Computed values

[ωB97M(2)//PBE0-D3(BJ)] gas-phase reaction ZnBr2 + HF → ZnFBr + HBr (remark: not checked against measurements): reaction enthalpy at 298 K = 76.4 kJ/mol
[ωB97M(2)//PBE0-D3(BJ)] gas-phase reaction PbH4 → PbH2 + H2 (remark: not checked against measurements): reaction enthalpy at 298 K = -14.2 kJ/mol